First-principles data

DFT-PBE gives cubic perovskite BaMoO3 in Pm-3m a density of states within about 0.2 eV of the Fermi level of 0.398 states/eV per atom.